Simulation summary

low-density amorphous structure of InGaZnO4 at 4.75 grams per cubic centimetre, O atom (bonded to 1 In, 1 Ga and 1 Zn at 1.85 to 2.19 Å), defect-free, melt-quenched sample 1 by r2SCAN with semicore states (remark: such values missed their lab check; a learned potential made the glass) -> ¹⁷O C_Q 4.63 MHz